First-principles data

- AcAuAl2 (Cmcm, No. 63): r2SCAN net magnetization 0.00 Bohr magnetons per atom
- Mn2SiON2 (Cmc21): r2SCAN+rVV10 net magnetization 0.00 Bohr magnetons per atom
- (C4H4N2)(C2I2) (P-1, No. 2): r2SCAN+D4 net magnetization 0.00 Bohr magnetons per atom
- PaSbTe (P4/nmm): r2SCAN+rVV10 net magnetization 0.00 Bohr magnetons per atom
- K2Cd2O3 (P2_1/c, No. 14): PBE net magnetization 0.00 Bohr magnetons per atom
- Na2GeSe3 (Cmc21): r2SCAN+rVV10 net magnetization 0.00 Bohr magnetons per atom
- Al2Si3O8F2 (Cm, No. 8): r2SCAN net magnetization 0.00 Bohr magnetons per atom
- ScTeI (Pmmn, No. 59): r2SCAN+D4 net magnetization 0.00 Bohr magnetons per atom
- SiOS (Cmc2_1, No. 36): r2SCAN+D4 net magnetization 0.00 Bohr magnetons per atom
- CaHgF4 (I4_1/amd, No. 141): r2SCAN+rVV10 net magnetization 0.00 Bohr magnetons per atom
- half-Heusler LiMgAs: r2SCAN+rVV10 net magnetization 0.00 Bohr magnetons per atom
- DyBr3 (R-3): PBE (remark: 4f moments left out) net magnetization 0.00 Bohr magnetons per atom
- Fe4Co2SiAs (R-3m): r2SCAN net magnetization 1.46 Bohr magnetons per atom
- NbS2IBr (P-1): r2SCAN+rVV10 net magnetization 0.00 Bohr magnetons per atom
- RuTa2S2 (I4/mmm, No. 139): PBE net magnetization 0.00 Bohr magnetons per atom
- LiMgIr2As (Cc, No. 9): r2SCAN net magnetization 0.00 Bohr magnetons per atom
- Co2O(PO4) (Pnnm): r2SCAN+U (remark: the magnetic order is undecided) net magnetization 0.62 Bohr magnetons per atom
- CsVOS2 (Pbcm, No. 57): PBE net magnetization 0.00 Bohr magnetons per atom
- Na2Cu2TeO6 (C2/m, No. 12): PBE net magnetization 0.00 Bohr magnetons per atom
- melilite-type Ba2MgGe2O7: r2SCAN net magnetization 0.00 Bohr magnetons per atom
- Li3BiF6 (P63/m): HSEsol net magnetization 0.00 Bohr magnetons per atom
- Ba2CoPtO6 (C2, No. 5): r2SCAN+U net magnetization 0.00 Bohr magnetons per atom
- BPO4 (P-43n, No. 218): r2SCAN net magnetization 0.00 Bohr magnetons per atom
- HfZrN3 (Pbam, No. 55): r2SCAN net magnetization 0.00 Bohr magnetons per atom